## diamond cubic Si [Fd-3m], Ga on Si's site next to interstitial Ni, charge 0, spin 1/2, about Cs symmetry, nucleus: Ni with 5 Si at 2.31 to 2.36 Å and 1 Ga at 2.37 Å, part of the defect and with the most spin
DD-PBE0 on HSE06 geometries results
atomic spin population (Voronoi partitioning): 0.251 electrons

## 4H-SiC, Sc incorporated on the Si sublattice, 4H polytype, charge 0, spin 1/2, on the quasi-cubic site of Si, about Cs symmetry, nucleus: C with 4 Si at 1.87 to 1.89 Å, 2.95 Å from the atom with the most spin, mean of 2 alike
r2SCAN on HSE06 geometries results
atomic spin population (Voronoi partitioning): 0.017 electrons

## HfZrO4 [Pc], Sc on Hf's site, polar orthorhombic phase, Hf and Zr in alternate (001) planes, charge +1, spin 1, about C1 symmetry, nucleus: Hf with 7 O at 2.02 to 2.25 Å, 2.25 Å from the atom with the most spin
DD-PBE0 on HSE06 geometries results
remark: a lower, rearranged state exists
atomic spin population (Voronoi partitioning): -0.012 electrons

## HfO2 [Pca21], C on O's site next to Zr on Hf's site, charge +1, spin 1/2, on the O site with 4 Hf at a mean 2.18 Å, about C1 symmetry, nucleus: Hf with 6 O at 2.05 to 2.24 Å and 1 C at 2.36 Å, 2.36 Å from the atom with the most spin
PBEsol on HSE06 geometries results
remark: the electron may be partly the host's own
atomic spin population (Voronoi partitioning): 0.057 electrons